Calculated properties

amorphous InGaZnO4 (cooled at 270 K/ps), Ga atom (bonded to 4 O at 1.82 to 1.89 Å), defect-free, quenched sample 7
functional: DFT (r2SCAN)
remark: such values missed their lab check; a learned potential made the glass
⁷¹Ga quadrupolar coupling constant C_Q: -16.9 MHz
ηQ: 0.62